First-principles data

Task: estimate the WC result for the Pt5Al(10-10) surface (P-62m) (4.1 Å thick).
Answer: vacuum work function 5.32 eV

Task: estimate the vdW-DF3-opt1 result for the V4N3(100) surface (I4/mmm) (10.1 Å thick).
Answer: vacuum work function 3.80 eV